Simulation summary

[HSE06] rhombohedral ordered Mg0.25Zn0.75CN2 [#166]: calculated Eg (direct) = 3.905 eV, isotropic shear modulus μ (Hill approximation) = 33.47 GPa, aggregate Young's modulus Y (VRH) = 91.51 GPa, elastic stiffness constant C11 = 149.8 GPa, elastic stiffness constant C12 = 64.46 GPa, elastic stiffness constant C13 = 74.15 GPa
[PET-OMat-S (machine-learned potential)] cubic ordered Mg0.25Cd0.75Te [#215]: compression modulus = 35 GPa
[HSE03] tetragonal TiAgGe2 [#129] (remark: without LO-TO splitting): highest Γ-point phonon frequency = 241 cm-1
[r2SCAN+rVV10] Ti4PtNiAl6 [Imm2]: formation energy per atom = -0.57 eV/atom
[PBEsol] Hf3Si2 [P4/mbm]: formation energy per atom = -0.86 eV/atom
[r²SCAN] Ag2CdSiS2Se2 [C2], +1.6% uniaxial strain along [010]: V/N = 23.9 Å3/atom
[MS-B86bl] CaMoF6 [R-3m], on the lattice of SrMoF6: DOS within ~0.2 eV of EF = 0.689 states/eV per atom, spin polarization near EF = 100 %, highest spin magnetic moment among all atomic sites = 1.741 Bohr magnetons
[MACE-MPA-0 (machine-learned potential)] tetragonal La2CoGa8 [#123]: formation energy per atom = -0.46 eV/atom
[PBEsol+DMFT] L12 NbRu3 [#221]: maximum long-time d-shell magnetic moment in the paramagnetic phase = 0.153 Bohr magnetons, highest instantaneous on-site magnetic moment of the d electrons = 1.704 Bohr magnetons, quasi-particle mass in units of the bare band mass = 1.210
[HSE06] monoclinic In3AsS3 [#8], -2.25% equibiaxial strain in (010), other strain components zero: average nearest-neighbour interatomic distance = 2.456 Å, shortest bond length from As to its first coordination sphere = 2.567 Å, longest center-to-vertex distance in the As coordination polyhedron = 2.600 Å
[PBEsol] tetragonal Mg4ZrAg5 [#123], +1% equibiaxial strain in (110), other strain components zero: DOS within ~0.2 eV of EF = 0.479 states/eV per atom, elastic strain energy = 2.017 meV per atom, mean in-plane stress σ∥ (positive = tensile) = 1.769 GPa
[PBEsol] orthorhombic Mn3Co [#71]: formation energy per atom = 0.12 eV/atom
[PBEsol] triclinic Y3LuS4Te2 [#2], P-1 ordering, 36% unlike pairs: total energy with respect to the C2-ordered phase = -0.132 meV per atom
[HSE06] monoclinic Y2S3 [#11]: calculated Eg (direct) = 2.459 eV; vs experimental value: Y2S3 (monoclinic, P21/m): band gap 2.58 eV
[HSE06] FeSi-type CrGe, noncoplanar tetrahedral spin state: DOS within ~0.2 eV of EF = 0.363 states/eV per atom, highest spin magnetic moment among all atomic sites = 2.590 Bohr magnetons
[HSE06+D3] monoclinic C6H2F4O2 [#14], at 3 GPa: longest center-to-vertex distance in the C coordination polyhedron = 1.382 Å, volumetric strain = -12.87 %